Simulation summary

monoclinic In2 Pt2 Sr1 [P21/m] was studied in SevenNet-l3i5 (machine-learned potential), where its formation energy equals -0.7 eV per atom.
Within PET-MAD-S 1.6 (machine-learned potential), orthorhombic Ag1 F5 Zn2 [Cmcm] is found to have a formation energy of -2.2 eV per atom.
Within HSE, monoclinic C1 Hf5 N4 [C2/m] (remark: doubtful: it includes the strain energy of another functional's geometry) is found to have a formation energy of -1.7 eV per atom.
Pd5Al6 [C2/m] was studied in r²SCAN, where its formation energy equals -0.8 eV per atom.
orthorhombic F18 Pb1 Sr2 Zr3 [Immm] was studied in SevenNet-0+D3(BJ) (machine-learned potential), where its formation energy equals -3.6 eV per atom.
Within r²SCAN, Ca6SiGeO2 [Fm-3m] is found to have a formation energy of -1.7 eV per atom.
cubic Ba2 Ir3 O9 [I23] was studied in r²SCAN, where its formation energy equals -1.6 eV per atom.
Within PET-OMAD-S (machine-learned potential), tetragonal Ag2 Cu1 In1 S4 [I-4] is found to have a formation energy of -0.2 eV per atom.